Compound  Symmetry  System  Method  Remark  Zinc–tellurium distance for the 4 closest tellurium neighbors [Å]  k_stretch(Zn–Te) for the 4 nearest Te atoms [eV/Å²]
zinc-blende CdTe  F-43m  Zn on Cd's site, neutral  HSE06  its small supercell probably lowers the symmetry; a lower structure may have been missed; this charge state may not be the stable one  2.70  2.6